tetragonal (P42/nmc) Hf0.75Zr0.25O2:Mg with Mg at a cation-site fraction of 3.12% and compensating V_O at an O-site fraction of 1.56%, stress-free, one quasi-random Hf23Zr8MgO63 cell | r2SCAN+rVV10 | density: 9.222 g/cm3 | effective polar phonon frequency: 165 cm^-1
Si(100)-(2×1), with one H on each dimer atom, surface Si atom (bonded to H and 2 Si, and to O of the adsorbate; 0.1 Å above the adsorbate-free surface's top heavy atom) beside intact adsorbed OH, coverage 0.85 per nm² | r2SCAN on r2SCAN+rVV10 geometries (remark: a bond of the surface opens) | atoms-in-molecules (AIM) charge on Si in the ground state: 1.43 e | net Bader charge of the core-ionized silicon atom, core-hole charge included: 0.45 e